r²SCAN ΔSCF run on amorphous InGaZnO4 quenched at 270 K/ps, O atom (neighbours Ga at 1.82 Å (which has 4 O), In at 2.10 Å (5 O), In at 2.25 Å (6 O); 2.72 Å from the defect) at interstitial H (charge -1; as H on metal; nearest metals In at 1.8 Å, In at 1.9 Å, In at 2.6 Å, Zn at 3.2 Å and In at 3.6 Å) (remark: not checked against measurements; a learned potential made the glass; usually not the lowest form at this charge; without the cell's charged background, about 0.2 eV higher per unit of positive charge) finished: E_B(O 1s) − ⟨E_B(O 1s, defect-free film)⟩ = -0.02 eV
HSE06 ΔSCF on r²SCAN+rVV10 geometries run on dried amorphous SiO2, with strained, exposed Si and 1.4 free OH per nm², O atom (bonded to C, and to Si of the surface) of intact adsorbed acetylacetone (enol), coverage 0.69 per nm² (remark: not checked against measurements; one small patch, and a learned potential made the glass; the surface is metastable, as it has a lower form; at best metastable, as a reacted form is lower) finished: O 1s BE shift (ref. C-bonded O in Hacac gas) = 1.61 eV